First-principles data

- bare Mo(110) surface, reaction MoO2Cl2 → MoOCl2* + O* at a full inhibitor layer of trichloro(propyl)silane (bound by Si(nPr)Cl3 → SiC3H7* + 3 Cl*; 2.0 per nm²), 10 Pa gas pressure, 1.54 nm² cell: transition-state theory on rev-vdW-DF2//r2SCAN+rVV10 (remark: not checked against measurements; its electronic state is in doubt; the inhibitors move aside, over an unknown barrier; the product can fall back, so it assumes a further step that takes 1 s; with estimated vibrations) log10 of the net rate per site in s⁻¹, ignoring competing reactions (250 °C) -2.2, log10 of the net rate per site in s⁻¹, ignoring competing reactions (400 °C) -4.9, log10 of the net rate per site in s⁻¹, ignoring competing reactions (550 °C) -6.6
- amorphous TiO2 with 4.1 OH/nm², reaction O-H* + Hf(NMe2)4 → O-Hf(NMe2)3* + HNMe2 (Hf(NMe2)4 = tetrakis(dimethylamido)hafnium) at a full inhibitor layer of aniline (bound by aniline + OH* → C6H6N* + H2O; 2.7 per nm²), less one molecule per cell,, 10 Pa gas pressure, 1.46 nm² cell: transition-state theory on optB88-vdW//r2SCAN+rVV10 (remark: not checked against measurements; from a constrained structure, not a true saddle; one patch of a glass that a learned potential made; the separated products may be too high; with estimated vibrations) log10 of the net rate per site in s⁻¹, ignoring competing reactions (150 °C) 4.1, log10 of the net rate per site in s⁻¹, ignoring competing reactions (250 °C) 4.1, log10 of the net rate per site in s⁻¹, ignoring competing reactions (350 °C) 4.0
- amorphous Si3N4 with 4.3 NH2 and 4.3 NH per nm², reaction N-H* + Ru(tmm)(CO)3 → N-Ru(CO)3(tmm·H)* (Ru(tmm)(CO)3 = tricarbonyl(trimethylenemethane)ruthenium) at a full inhibitor layer of benzenethiol (bound by PhSH + NH2* → C6H5S* + NH3; 3.4 per nm²), 1.16 nm² cell, gas at 10 Pa: transition-state theory on rev-vdW-DF2//r2SCAN+rVV10 (remark: not checked against measurements; from a constrained structure, not a true saddle; its edge-sharing tetrahedra may be unusually reactive; one patch of a glass that a learned potential made; the final products' energy is unknown; the slab has a lower form; with estimated vibrations) log10 of the net rate per site in s⁻¹, ignoring competing reactions (150 °C) -43.2, log10 of the net rate per site in s⁻¹, ignoring competing reactions (250 °C) -35.0, log10 of the net rate per site in s⁻¹, ignoring competing reactions (350 °C) -29.5
- amorphous Al2O3 with 7.2 OH per nm², reaction Mo(C6H6)2 → Mo(C6H6)* + C6H6 at a full inhibitor layer of acetylacetone (enol) (bound by Hacac + OH* → C5H7O2* + H2O; 3.6 per nm²), 1.11 nm² cell, gas at 10 Pa: transition-state theory on optB88-vdW//r2SCAN+rVV10 (remark: not checked against measurements; a higher saddle may lie on the way; a structure isn't fully relaxed; from a constrained structure, not a true saddle; one patch of a glass that a learned potential made; the slab has a lower form; with estimated vibrations) log10 of the net rate per site in s⁻¹, ignoring competing reactions (150 °C) -43.1, log10 of the net rate per site in s⁻¹, ignoring competing reactions (250 °C) -34.7, log10 of the net rate per site in s⁻¹, ignoring competing reactions (350 °C) -29.0
- bare Ru(0001) surface, reaction HfCl4 → HfCl3* + Cl* at a full inhibitor layer of 1,3-dimethylimidazol-2-ylidene (bound by IMe → C5H7N2* + ½ H2; 3.8 per nm²), 10 Pa gas pressure, 1.57 nm² cell: transition-state theory on optB88-vdW//r2SCAN+rVV10 (remark: not checked against measurements; an unconfirmed saddle; the product can fall back, so it assumes a further step that takes 1 s; with estimated vibrations) log10 of the net rate per site in s⁻¹, ignoring competing reactions (150 °C) -23.7, log10 of the net rate per site in s⁻¹, ignoring competing reactions (250 °C) -21.7, log10 of the net rate per site in s⁻¹, ignoring competing reactions (350 °C) -20.3
- amorphous SiO2 with 4.1 OH/nm², reaction O-H* + WCl5 → O-WCl4* + HCl at a full inhibitor layer of bis(dimethylamino)dimethylsilane (bound by SiMe2(NMe2)2 + H* → SiC4H12N* + C2H7N; 2.1 per nm²), 10 Pa gas pressure, 1.45 nm² cell: transition-state theory on rev-vdW-DF2//r2SCAN+rVV10 (remark: not checked against measurements; an unconfirmed saddle; one patch of a glass that a learned potential made; the slab has a lower form; with estimated vibrations) log10 of the net rate per site in s⁻¹, ignoring competing reactions (250 °C) -3.1, log10 of the net rate per site in s⁻¹, ignoring competing reactions (400 °C) -2.5, log10 of the net rate per site in s⁻¹, ignoring competing reactions (550 °C) -2.0
- bare W(110) surface, reaction AlMe3 → C3H8Al* + H* (by C-H scission; AlMe3 = trimethylaluminium) at a full inhibitor layer of butanethiol (bound by BuSH → C4H9* + S* + ½ H2; 2.7 per nm²), 10 Pa gas pressure, 1.48 nm² cell: transition-state theory on r2SCAN+rVV10 (remark: not checked against measurements; the inhibitors move aside, over an unknown barrier; with estimated vibrations) log10 of the net rate per site in s⁻¹, ignoring competing reactions (150 °C) -5.1, log10 of the net rate per site in s⁻¹, ignoring competing reactions (250 °C) -4.5, log10 of the net rate per site in s⁻¹, ignoring competing reactions (350 °C) -4.1
- amorphous WO3 with 4.1 OH/nm² (model of the native oxide on W), reaction O-H* + Ru(EtCp)2 → O-Ru(EtCp)* + EtCpH (Ru(EtCp)2 = bis(ethylcyclopentadienyl)ruthenium), 10 Pa gas pressure, 1.46 nm² cell: transition-state theory on optB88-vdW//r2SCAN+rVV10 (remark: r2SCAN+rVV10 missed its lab check on sticking probabilities; a lower path may exist; one patch of a glass that a learned potential made) log10 of the net rate per site in s⁻¹, ignoring competing reactions (150 °C) -3.8, log10 of the net rate per site in s⁻¹, ignoring competing reactions (250 °C) -1.5, log10 of the net rate per site in s⁻¹, ignoring competing reactions (350 °C) -0.5, log10 of the net rate per site in s⁻¹, ignoring competing reactions (450 °C) 0.1
- TiN (100), bare, reaction CHO2* → H* + CO2 at a full inhibitor layer of HCOOH (bound by HCOOH → CHO2* + ½ H2; 5.6 per nm²), in-plane cell area 1.78 nm²: transition-state theory on rev-vdW-DF2//r2SCAN+rVV10 (remark: r2SCAN+rVV10 missed its lab check on layers' densities and losses; a higher saddle may lie on the way) log10 of the net rate per site in s⁻¹, ignoring competing reactions (150 °C) -12.8, log10 of the net rate per site in s⁻¹, ignoring competing reactions (250 °C) -7.1, log10 of the net rate per site in s⁻¹, ignoring competing reactions (350 °C) -3.2, log10 of the net rate per site in s⁻¹, ignoring competing reactions (450 °C) -0.5
- bare amorphous HfO2, reaction MoO2Cl2 → MoO2Cl* + Cl* at a full inhibitor layer of butanethiol (bound by BuSH → C4H9S* + H*; 0.8 per nm²), 1.19 nm² cell, gas at 10 Pa: transition-state theory on r2SCAN+rVV10 (remark: not checked against measurements; an unconfirmed saddle; one patch of a glass that a learned potential made; the product can fall back, so it assumes a further step that takes 1 s; with estimated vibrations) log10 of the net rate per site in s⁻¹, ignoring competing reactions (250 °C) -0.1, log10 of the net rate per site in s⁻¹, ignoring competing reactions (400 °C) 0.2, log10 of the net rate per site in s⁻¹, ignoring competing reactions (550 °C) 0.3
- clean p(2×2)-reconstructed Ge(100) surface with asymmetric dimers, reaction Ge2H6 → GeH3* + GeH3*, 10 Pa gas pressure, 1.28 nm² cell: transition-state theory on r2SCAN+rVV10 (remark: this method missed its lab check on sticking probabilities; a lower path may exist; other bonds change too; the product can fall back, so it assumes a further step that takes 1 s; with estimated vibrations) log10 of the net rate per site in s⁻¹, ignoring competing reactions (150 °C) -5.5, log10 of the net rate per site in s⁻¹, ignoring competing reactions (250 °C) -6.6, log10 of the net rate per site in s⁻¹, ignoring competing reactions (350 °C) -7.3, log10 of the net rate per site in s⁻¹, ignoring competing reactions (450 °C) -7.8
- wurtzite CoO(0001) with 5.7 bridging OH per nm² (a model of cobalt's native oxide), reaction MoCl5 → MoCl4* + Cl* at a full inhibitor layer of aniline (bound by aniline + OH* → C6H6N* + H2O; 3.6 per nm²), less one molecule per cell,, 1.40 nm² cell, gas at 10 Pa: transition-state theory on rev-vdW-DF2//r2SCAN+rVV10 (remark: not checked against measurements; a higher saddle may lie on the way; a product has no bond to the surface, and might desorb; from a constrained structure, not a true saddle; its electronic state is in doubt; this method nearly closes the oxide's gap; with estimated vibrations) log10 of the net rate per site in s⁻¹, ignoring competing reactions (250 °C) 4.1
- bare Cu(111) surface, reaction benzotriazole → C6H5N3* (with its ring open), 10 Pa gas pressure, 0.88 nm² cell: transition-state theory on optB88-vdW//r2SCAN+rVV10 (remark: r2SCAN+rVV10 missed its lab check on sticking probabilities; the product can fall back, so it assumes a further step that takes 1 s; with estimated vibrations) log10 of the net rate per site in s⁻¹, ignoring competing reactions (150 °C) -8.0, log10 of the net rate per site in s⁻¹, ignoring competing reactions (250 °C) -9.1, log10 of the net rate per site in s⁻¹, ignoring competing reactions (350 °C) -9.8, log10 of the net rate per site in s⁻¹, ignoring competing reactions (450 °C) -10.3
- hydroxylated monoclinic ZrO2 (-111) surface with a bridging OH density of 4.5 nm⁻², reaction O-H* + Hf(NMe2)4 → O-Hf(NMe2)3* + HNMe2 (Hf(NMe2)4 = tetrakis(dimethylamido)hafnium), 10 Pa gas pressure, 1.33 nm² cell: transition-state theory on HSE06-D3(BJ)//r2SCAN+rVV10 (remark: r2SCAN+rVV10 missed its lab check on sticking probabilities; includes a rearrangement of the surface) log10 of the net rate per site in s⁻¹, ignoring competing reactions (150 °C) 4.1, log10 of the net rate per site in s⁻¹, ignoring competing reactions (250 °C) 4.1, log10 of the net rate per site in s⁻¹, ignoring competing reactions (350 °C) 4.0, log10 of the net rate per site in s⁻¹, ignoring competing reactions (450 °C) 4.0
- amorphous Si2N2O slab bearing NH2 (1.7 nm⁻²), OH (3.4 nm⁻²) and NH (3.4 nm⁻²), reaction N-H* + Ge2H6 → N-GeH2(GeH3)* + H2, 10 Pa gas pressure, 1.18 nm² cell: transition-state theory on r2SCAN+rVV10 (remark: this method missed its lab check on sticking probabilities; its edge-sharing tetrahedra may be unusually reactive; one patch of a glass that a learned potential made; the slab has a lower form; with estimated vibrations) log10 of the net rate per site in s⁻¹, ignoring competing reactions (150 °C) -17.2, log10 of the net rate per site in s⁻¹, ignoring competing reactions (250 °C) -14.1, log10 of the net rate per site in s⁻¹, ignoring competing reactions (350 °C) -12.0, log10 of the net rate per site in s⁻¹, ignoring competing reactions (450 °C) -10.4
- amorphous Ta2O5 with 4.7 OH/nm², reaction O-H* + Hf(NMe2)4 → O-Hf(NMe2)3* + HNMe2 (Hf(NMe2)4 = tetrakis(dimethylamido)hafnium) at a full inhibitor layer of acetylacetone (enol) (bound by Hacac + OH* → C5H7O2* + H2O; 3.1 per nm²), 10 Pa gas pressure, 1.27 nm² cell: transition-state theory on optB88-vdW//r2SCAN+rVV10 (remark: not checked against measurements; from a constrained structure, not a true saddle; one patch of a glass that a learned potential made; the separated products may be too high; the slab has a lower form; with estimated vibrations) log10 of the net rate per site in s⁻¹, ignoring competing reactions (150 °C) -2.1, log10 of the net rate per site in s⁻¹, ignoring competing reactions (250 °C) -3.0, log10 of the net rate per site in s⁻¹, ignoring competing reactions (350 °C) -3.6